crystal  space group  functional  formation energy [eV/atom]  experiment
Eu1 Mg1 P4 Th2  No. 166  DFT-r2SCAN  -1.45  -
EuHfO3  R-3c  DFT-r2SCAN  -3.61  -
Ca1 La2 Sb2  No. 127  DFT-r2SCAN  -1.27  -
KNaSi8  Pm  r2SCAN+rVV10  0.00  -
Co2PtBe2  I4/mmm  DFT-r2SCAN  -0.37  -
Ba1 O5 Y3  No. 63  DFT-PBE  -3.15  -
H3 Y1 Yb1  No. 227  DFT-r2SCAN  -0.62  -
Al1 Cu2 Lu1  No. 166  DFT-r2SCAN  -0.38  -
Bi4GeTe7  P-3m1  r2SCAN+rVV10  -0.23  formation enthalpy = -231.7 kJ/mol, or -0.2001 eV/atom (298 K, EMF)
Al3 C5 Zr3  No. 187  DFT-r2SCAN  -0.66  -
Cr1 Mn3 S5 Zn1  No. 5  DFT-r2SCAN  -0.97  -
lead dibromide  No. 14  HSEsol  -0.98  PbBr2 (Pnma): formation enthalpy = -277.6 kJ/mol (298 K)